DFT results

DFT (r2SCAN) run on Ba2SiTe4 (P21) finished: formation energy per atom = -1.29 eV per atom